{"formula": "Mg_Rh at the Σ3 (112)[1-10] STGB in CsCl-type RhAl", "case": "most compressed Rh substitutional site, solute coverage 1/0.87 nm⁻²", "xc": "r2SCAN meta-GGA", "remark": "not checked against measurements", "segregation energy from a substitutional site in bulk RhAl (negative if bound) [eV]": -0.20}